{"formula": "AgYSe2", "sg": "P2_12_12_1", "xc": "r2SCAN+rVV10", "volume [Å³/atom]": 24.5}
{"formula": "Sc3Si", "sg": "Pm-3m", "xc": "r2SCAN", "modulus of rigidity [GPa]": 51, "elastic modulus (E) [GPa]": 124}
{"formula": "MgNb2O6", "sg": "Pbcn", "xc": "r2SCAN, quasi-harmonic to first order", "mean linear thermal expansion coefficient at room temperature from r2SCAN [×10⁻⁶ K⁻¹]": 6.3, "mean αL (r²SCAN, 300–1000 K) [×10⁻⁶ K⁻¹]": 7.7, "average Grüneisen parameter at room temperature (r2SCAN)": 1.02, "r2SCAN thermal pressure coefficient at room temperature [MPa/K]": 2.73}
{"formula": "VSi23O48", "sg": "C2", "xc": "r2SCAN", "formation energy from the elements [eV/atom]": -2.99}
{"formula": "Ce2InO2", "sg": "I4/mmm", "xc": "r2SCAN+rVV10", "formation energy from the elements [eV/atom]": -2.62}
{"formula": "YGaTeO6", "sg": "P-31c", "case": "(10-10) surface", "xc": "r2SCAN", "surface energy γ [J m-2]": 1.27}
{"formula": "VNb15N20", "sg": "Cm", "xc": "r2SCAN", "formation energy from the elements [eV/atom]": -1.22}
{"formula": "Cu2ZnSnSe2S2", "sg": "C2", "xc": "r2SCAN", "theoretical band gap Eg [eV]": 0.12}
{"formula": "ReBe35O36", "sg": "Cm", "xc": "HSE06", "theoretical band gap Eg [eV]": 2.13}
{"formula": "GaVO4 (gallium vanadate)", "sg": "P2/c", "xc": "HSE06 (on a learned potential's structures, which DFT didn't relax again where its forces were small, with any size correction from that potential's own relaxations, and in HSE06's lattice)", "remark": "here with no correction for the supercell's size", "V_O hopping barrier E_mig for the easiest percolating pathway at the HSE06 level [eV]": 1.09}
{"formula": "yavapaiite-type BaGe(PO4)2", "sg": "C2/m", "xc": "r2SCAN", "modulus of rigidity [GPa]": 54, "elastic modulus (E) [GPa]": 133}
{"formula": "Al2CuAgSe4", "sg": "I-4", "xc": "HSE06", "theoretical band gap Eg [eV]": 2.24}
{"formula": "B2 FeCo", "sg": "Pm-3m", "xc": "r2SCAN", "modulus of rigidity [GPa]": 118, "elastic modulus (E) [GPa]": 296}
{"formula": "La2AlGe2", "sg": "C2/c", "xc": "r2SCAN+rVV10", "magnetic moment [μ_B/atom]": 0.13}
{"formula": "CrCd3Hg8Te12", "sg": "P1", "xc": "r2SCAN+rVV10", "volumetric mass density [g/cm^3]": 7.13, "ΔE vs. competing phases [meV per atom]": 45, "E_coh [eV/atom]": 2.06}
{"formula": "Pd3CoSi8(1 1 0) surface", "sg": "Pm-3m", "case": "no spin", "xc": "PBEsol", "surface energy γ [J m-2]": 1.20}